Computed values

Q: What does RPBE//rev-vdW-DF2 give for Mo(OH)* + H* -> Mo* + H₂O* on molybdenum(110) (remark: this method puts whole depositions too far uphill)?
A: The reaction energy (each species adsorbed separately) is 0.92 eV.

Q: What does rev-vdW-DF2 give for the reaction HCOO* → CO2* + H* on Ru(10-15) (remark: not checked against measurements)?
A: The reaction energy (each species adsorbed separately) is 0.10 eV.